Q: What does optB88-vdW//rev-vdW-DF2 give for H2(ads) → 2 H(ads) on Rh(111) with 7.9 preadsorbed H atoms per nm² (1.01 nm² cell) (remark: the same calculation in rev-vdW-DF2 missed its lab check on clean surfaces' barriers)?
A: The activation energy (Ea) relative to the adsorbed reactant state is 0.03 eV, the activation energy of the reverse reaction from the separately adsorbed products is 0.52 eV, the TS energy vs. gas-phase reactant is -0.27 eV and the transition-state energy relative to that on the clean surface, both referenced to the gas phase is 0.08 eV.

Task: estimate the r2SCAN+rVV10//rev-vdW-DF2 result for the reaction Ti(cyclo[CCHCHCHCH])(Cp)* → Ti(Cp)* + cyclo[CCHCHCHCH]* on Al-terminated Al3Ti(110) (remark: the same calculation in rev-vdW-DF2 missed its lab check).
Answer: activation energy (Ea) relative to the adsorbed reactant state 0.53 eV

Q: What does RPBE//rev-vdW-DF2 give for the reaction Ru(acac)2(CO)* → Ru(acac)2* + CO* on Ru(0001) (acac: acetylacetonate)?
A: The activation energy (Ea) relative to the adsorbed reactant state is 0.17 eV.

Q: What does optB88-vdW//rev-vdW-DF2 give for the reaction C6H6* → cyclo[CCHCHCHCHCH]* + H* on Si-terminated C54-TiSi2(111) (remark: the same calculation in rev-vdW-DF2 missed its lab check)?
A: The activation energy (Ea) relative to the adsorbed reactant state is 1.23 eV and the TS energy vs. gas-phase reactant is 0.65 eV.

Q: What does r2SCAN+rVV10//rev-vdW-DF2 give for decomposition of adsorbed TiH(NH2) to adsorbed TiH and adsorbed NH2 on N/Ti-terminated TiN(100) (remark: the same calculation in rev-vdW-DF2 missed its lab check)?
A: The activation energy (Ea) relative to the adsorbed reactant state is 1.95 eV.

Q: What does RPBE//rev-vdW-DF2 give for IrO3(ads) → IrO2(ads) + O(ads) on the Ir(211) surface?
A: The activation energy (Ea) relative to the adsorbed reactant state is 0.29 eV.

Q: What does rev-vdW-DF2 give for the conversion of PO* to O* + P* on a δ-Ni2Si(100) slab terminated by its Ni layer (bulk axes b < a < c) (remark: this method missed its lab check)?
A: The activation energy (Ea) relative to the adsorbed reactant state is 0.09 eV.

Task: estimate the rev-vdW-DF2 result for C2H6* dissociation to 2 CH3* on Mo(110) (remark: this method missed its lab check; only an estimate, as no saddle converged).
Answer: activation energy (Ea) relative to the adsorbed reactant state 1.18 eV and TS energy vs. gas-phase reactant 0.93 eV

Q: What does RPBE//rev-vdW-DF2 give for Co(CO)3* → Co(CO)2* + CO* on Co(0001) (remark: a ligand is bound by another atom than usual; the program warned about an electronic state)?
A: The activation energy (Ea) relative to the adsorbed reactant state is 0.30 eV.

Task: estimate the RPBE//rev-vdW-DF2 result for the bond-breaking step that turns adsorbed Hf(NH)I4 into adsorbed Hf(NH)I3 plus iodine adatom on Hf/N-terminated HfN(100) (remark: the program warned about an electronic state).
Answer: activation energy (Ea) relative to the adsorbed reactant state 0.34 eV

Q: What does RPBE//rev-vdW-DF2 give for the surface reaction CH2CCH(a) → CH2C(a) + CH(a) on NiSi(010) terminated by both Ni and Si atoms (cell with b < a < c)?
A: The activation energy (Ea) relative to the adsorbed reactant state is 1.66 eV.

Task: estimate the rev-vdW-DF2 result for AlHI(ads) → AlH(ads) + I(ads) on the Cu(111) surface (remark: this method missed its lab check; an adsorbate has partly split).
Answer: activation energy (Ea) relative to the adsorbed reactant state 0.04 eV